When C2H6IBi (Pbca, No. 61) is calculated with optB88-vdW, the formation energy is -0.18 eV atom⁻¹.